| Compound | Case | Theory | Interatomic distance between the newly bonded Ge and F atoms in the product [Å] |
|---|---|---|---|
| (2×1)-reconstructed Ge(100) surface with one SH/H pair on every dimer and all SH on the same side of the row | etch step (*Ge)2(*GeH)Ge(SH) + HF(g) → (*Ge)2(*GeH)GeF + H2S(g) (HF replacing SH), reacting Ge with initial Ge–S 2.27 Å and Ge–Ge 2.45, 2.46, 2.51 Å, 2.27 Å bond cleaved, 1.28 nm² supercell | r2SCAN+rVV10 | 1.77 |